## GdZnTl (P63/mmc)
r²SCAN results
Tl 6s orbital occupancy per atom: 1.4
mean energy of the filled thallium 6s states measured from the Fermi level: -7.35 eV
Tl 6p orbital occupancy per atom: 2.8
mean energy of the filled thallium 6p states measured from the Fermi level: -2.24 eV

## GaPd<sub>2</sub>Ba<sub>2</sub> (Immm, No. 71)
r²SCAN results
Ga 4p orbital occupancy per atom: 2.6
mean energy of the filled gallium 4p states measured from the Fermi level: -1.94 eV

## La<sub>4</sub>SiBr<sub>6</sub> (Pbam, No. 55)
r2SCAN+rVV10 results
La 5d orbital occupancy per atom: 1.9
mean energy of the filled lanthanum 5d states measured from the Fermi level: -3.10 eV
La 4f orbital occupancy per atom: 0.2
mean energy of the filled lanthanum 4f states measured from the Fermi level: -2.84 eV
Si 3p orbital occupancy per atom: 3.0
mean energy of the filled silicon 3p states measured from the Fermi level: -1.66 eV

## WAg<sub>2</sub>O<sub>2</sub>F<sub>4</sub> (Pbcn, No. 60)
r²SCAN results
F 2p orbital occupancy per atom: 5.6
occupied F 2p band centre relative to the VBM: -4.54 eV

## monoclinic Dy<sub>2</sub>O<sub>3</sub> (C2/m, No. 12)
r²SCAN results
Dy 5d orbital occupancy per atom: 1.2
occupied Dy 5d band centre relative to the VBM: -2.17 eV
O 2p orbital occupancy per atom: 4.9
occupied O 2p band centre relative to the VBM: -1.54 eV

## MoTl<sub>3</sub>F<sub>6</sub> (R-3m, No. 166)
r2SCAN+U results
F 2p orbital occupancy per atom: 5.6
occupied F 2p band centre relative to the VBM: -4.18 eV

## Au<sub>2</sub>UKSb<sub>2</sub> (P-3m1, No. 164)
r2SCAN+rVV10 results
K 3p orbital occupancy per atom: 6.0
mean energy of the filled potassium 3p states measured from the Fermi level: -14.73 eV
U 6d orbital occupancy per atom: 2.5
mean energy of the filled uranium 6d states measured from the Fermi level: -3.33 eV
U 5f orbital occupancy per atom: 3.1
mean energy of the filled uranium 5f states measured from the Fermi level: -0.54 eV

## AlZn<sub>2</sub>Ca<sub>5</sub> (I4/mcm, No. 140)
r²SCAN results
Zn 3d orbital occupancy per atom: 10
mean energy of the filled zinc 3d states measured from the Fermi level: -7.33 eV
Al 3p orbital occupancy per atom: 3.7
mean energy of the filled aluminum 3p states measured from the Fermi level: -1.04 eV